DFT results

gaseous ZrOBr, name: bromooxozirconium
functional: ωB97X-D3(BJ)
Hirshfeld charge on the Zr atom: 0.68 e
Hirshfeld charge on the O atom: -0.45 e
Hirshfeld charge on the Br atom: -0.22 e
Hirshfeld spin population on the Zr atom: 0.98
Hirshfeld spin population on the O atom: 0.00
Hirshfeld spin population on the Br atom: 0.02

gaseous Zr(vinyl)(OMe)3, name: trimethoxo(vinyl)zirconium
functional: ωB97X-D3(BJ)
Hirshfeld charge on the Zr atom: 0.82 e
Hirshfeld charge on the vinyl ligand: -0.22 e
Hirshfeld charge on each methoxo ligand: -0.20 e

gaseous ZrCl3(SMe)⁻, doublet, anion of: trichloro(methanethiolato)zirconium
functional: ωB97X-D3(BJ)
Hirshfeld charge on the Zr atom: 0.32 e
Hirshfeld charge on each Cl atom: -0.35 e
Hirshfeld charge on the methanethiolato ligand: -0.30 e
Hirshfeld spin population on the Zr atom: 0.80
Hirshfeld spin population on each Cl atom: 0.05
Hirshfeld spin population on the methanethiolato ligand: 0.07

gaseous Zr(MeCp)2Me(OMe)⁺, doublet, cation of: methoxo(methyl)bis(methylcyclopentadienyl)zirconium
functional: ωB97X-D3(BJ)
Hirshfeld charge on the Zr atom: 0.59 e
least positive Hirshfeld charge on one methylcyclopentadienyl ligand: 0.15 e
most positive Hirshfeld charge on one methylcyclopentadienyl ligand: 0.17 e
Hirshfeld charge on the methyl ligand: 0.24 e
Hirshfeld charge on the methoxo ligand: -0.14 e
Hirshfeld spin population on the Zr atom: 0.16

gaseous ZrCp2Me2⁺, doublet, cation of: bis(cyclopentadienyl)dimethylzirconium
functional: ωB97X-D3(BJ)
Hirshfeld charge on the Zr atom: 0.55 e
least positive Hirshfeld charge on one cyclopentadienyl ligand: 0.17 e
most positive Hirshfeld charge on one cyclopentadienyl ligand: 0.18 e
least positive Hirshfeld charge on one methyl ligand: -0.16 e
most positive Hirshfeld charge on one methyl ligand: 0.26 e
Hirshfeld spin population on the Zr atom: 0.13

gaseous Zr(NMe2)2(OH), name: bis(dimethylamido)(hydroxo)zirconium
functional: ωB97X-D3(BJ)
Hirshfeld charge on the Zr atom: 0.54 e
Hirshfeld charge on each dimethylamido ligand: -0.16 e
Hirshfeld charge on the hydroxo ligand: -0.24 e
Hirshfeld spin population on the Zr atom: 0.95
Hirshfeld spin population on each dimethylamido ligand: 0.02
Hirshfeld spin population on the hydroxo ligand: 0.01

gaseous ZrCl2(NEt2), name: dichloro(diethylamido)zirconium
functional: ωB97X-D3(BJ)
Hirshfeld charge on the Zr atom: 0.51 e
least positive Hirshfeld charge on one Cl atom: -0.25 e
most positive Hirshfeld charge on one Cl atom: -0.23 e
Hirshfeld charge on the diethylamido ligand: -0.03 e
Hirshfeld spin population on the Zr atom: 0.94
lowest Hirshfeld spin population on one Cl atom: 0.01

gaseous Zr(OiPr)4⁺, doublet, cation of: tetraisopropoxozirconium
functional: ωB97X-D3(BJ)
Hirshfeld charge on the Zr atom: 0.86 e
least positive Hirshfeld charge on one isopropoxo ligand: -0.09 e
most positive Hirshfeld charge on one isopropoxo ligand: 0.41 e
Hirshfeld spin population on the Zr atom: 0.01
lowest Hirshfeld spin population on one isopropoxo ligand: 0.00
highest Hirshfeld spin population on one isopropoxo ligand: 0.96

gaseous Zr(CF3)Cl3, name: trichloro(trifluoromethyl)zirconium
functional: ωB97X-D3(BJ)
Hirshfeld charge on the Zr atom: 0.66 e
Hirshfeld charge on the trifluoromethyl ligand: -0.22 e
Hirshfeld charge on each Cl atom: -0.14 e

gaseous ZrCl, name: zirconium monochloride
functional: ωB97X-D3(BJ)
remark: a ground state's spin is unsure
Hirshfeld charge on the Zr atom: 0.27 e
Hirshfeld charge on the Cl atom: -0.27 e
Hirshfeld spin population on the Zr atom: 2.94
Hirshfeld spin population on the Cl atom: 0.06

gaseous Zr(OMe)4⁻, doublet, anion of: tetramethoxozirconium
functional: ωB97X-D3(BJ)
remark: the ion is at best metastable
Hirshfeld charge on the Zr atom: 0.52 e
Hirshfeld charge on each methoxo ligand: -0.38 e
Hirshfeld spin population on the Zr atom: 0.85
Hirshfeld spin population on each methoxo ligand: 0.04

gaseous Zr(MeCp)Me(OMe)⁺, singlet, cation of: methoxo(methyl)(methylcyclopentadienyl)zirconium
functional: ωB97X-D3(BJ)
Hirshfeld charge on the Zr atom: 0.92 e
Hirshfeld charge on the methylcyclopentadienyl ligand: 0.26 e
Hirshfeld charge on the methyl ligand: -0.11 e
Hirshfeld charge on the methoxo ligand: -0.07 e

gaseous ZrF(NH2)⁺, doublet, cation of: amidofluorozirconium
functional: ωB97X-D3(BJ)
Hirshfeld charge on the Zr atom: 1.20 e
Hirshfeld charge on the F atom: -0.20 e
Hirshfeld charge on the amido ligand: 0.00 e
Hirshfeld spin population on the Zr atom: 0.99
Hirshfeld spin population on the F atom: 0.01
Hirshfeld spin population on the amido ligand: 0.01

gaseous ZrCp(NH2)2⁺, singlet, cation of: diamido(cyclopentadienyl)zirconium
functional: ωB97X-D3(BJ)
Hirshfeld charge on the Zr atom: 0.90 e
Hirshfeld charge on the cyclopentadienyl ligand: 0.24 e
Hirshfeld charge on each amido ligand: -0.07 e

gaseous Zr(NEt2)4⁻, doublet, anion of: tetrakis(diethylamido)zirconium
functional: ωB97X-D3(BJ)
remark: more diffuse functions might bind the anion more; the ion is at best metastable
Hirshfeld charge on the Zr atom: 0.49 e
least positive Hirshfeld charge on one diethylamido ligand: -0.38 e
most positive Hirshfeld charge on one diethylamido ligand: -0.35 e
Hirshfeld spin population on the Zr atom: 0.75
Hirshfeld spin population on each diethylamido ligand: 0.06

gaseous ZrClBr2, name: dibromochlorozirconium
functional: ωB97X-D3(BJ)
Hirshfeld charge on the Zr atom: 0.51 e
Hirshfeld charge on the Cl atom: -0.19 e
Hirshfeld charge on each Br atom: -0.16 e
Hirshfeld spin population on the Zr atom: 0.96
Hirshfeld spin population on the Cl atom: 0.01
Hirshfeld spin population on each Br atom: 0.01

gaseous ZrCp2, name: bis(cyclopentadienyl)zirconium
functional: ωB97X-D3(BJ)
Hirshfeld charge on the Zr atom: 0.27 e
Hirshfeld charge on each cyclopentadienyl ligand: -0.14 e
Hirshfeld spin population on the Zr atom: 1.51
Hirshfeld spin population on each cyclopentadienyl ligand: 0.25

gaseous ZrCl(OH)2, name: chlorodihydroxozirconium
functional: ωB97X-D3(BJ)
Hirshfeld charge on the Zr atom: 0.66 e
Hirshfeld charge on the Cl atom: -0.26 e
Hirshfeld charge on each hydroxo ligand: -0.20 e
Hirshfeld spin population on the Zr atom: 0.96
Hirshfeld spin population on the Cl atom: 0.01
Hirshfeld spin population on each hydroxo ligand: 0.01

gaseous ZrOBr2, name: dibromooxozirconium
functional: ωB97X-D3(BJ)
Hirshfeld charge on the Zr atom: 0.85 e
Hirshfeld charge on the O atom: -0.44 e
Hirshfeld charge on each Br atom: -0.20 e